r²SCAN+rVV10 predicts that SiH3(NMe2) adsorbed on α-quartz SiO2(0001) with 9.7 geminal silanols per nm² (intact molecule, surface coverage 0.70 nm^-2) has a shortest O-H···N hydrogen bond length, from surface H to acceptor N of 1.61 Å, a largest change in d(Si–N) from the free to the adsorbed molecule of 0.044 Å and a largest change in d(C–N) from the free to the adsorbed molecule of 0.020 Å.